interstitial H near the interface of Si3N4 on Si(111), 0.3 Å into the Si from interface 1, bonded to 1 N at charge +1, bonded to 1 Si at charge -1
functional: HISS
remark: one site in one model; one charge is only metastable; the same calculation in HSE06 missed its lab check
transition level above valence band of Si (0/-1): 1.67 eV